Computed values

surface-hydroxylated (0001) α-Al$_2$O$_3$ (areal density of bridging OH = 15.3 nm⁻²), Al atom (in C4H10AlO; bonded to O and C, and to 2 O of the surface) of the adsorbed product of the step O-H* + AlMe2(OiPr) → O-AlMe(OiPr)* + CH4, adsorbed at an areal density of 0.73/nm² by r²SCAN ΔSCF on r²SCAN+rVV10 geometries (remark: its lab check passed, but had no case like this; its calibration, in a metal, may not carry over; the product may have lower forms) → binding energy E$_b$ of the aluminum 2p3/2 level with respect to the vacuum level of the surface without adsorbates (calibrated to one measured line) 77.41 eV